PET-OMat-S (machine-learned potential) predicts that Co1 Te4 Zn3 (space group P-42m) has a volume of 28.8 Å³/atom.